First-principles data

| Compound | Space group | Theory | Result |
|---|---|---|---|
| CaRhCu | Imma | r2SCAN | elastic constant (C44) 49.3 GPa; elastic constant (C55) 58.2 GPa; elastic constant (C66) 33.8 GPa |
| Hf2FeCo | P4/mmm | r2SCAN | magnetisation 0.22 T; spin polarisation at Fermi level 55 % |
| Na3PbIn3O8 | R-3m | r2SCAN | mean Bader charge (Na) 0.88 e; mean Bader charge (Pb) 2.02 e; mean Bader charge (In) 1.90 e; mean Bader charge (O) -1.29 e |
| TiVIr2 | P4/mmm | r2SCAN | states at the Fermi level per eV per atom of its element (Ti 3d) 0.63; states at the Fermi level per eV per atom of its element (V 3d) 1.12; states at the Fermi level per eV per atom of its element (Ir 5d) 0.33 |